Simulation summary

rev-vdW-DF2 run on cleavage reaction N₂H₄(a) → 2 NH₂(a) on the NH-covered Rh(211) facet (9.4 NH per square nanometre), slab area 1.07 × 10⁻¹⁴ cm² per cell (remark: the barrier may be too high, as the path starts above the reactants' lowest state; the layer rearranges into a higher form than its reference, and a lower one may exist) finished: N-N distance in the transition state (breaking bond) = 1.91 Å, magnitude of the transition state's imaginary frequency (rigid slab) = 324 cm-1, net Bader charge on the adsorbate in the transition state = -0.12 e, zero-point correction to the forward barrier = -0.12 eV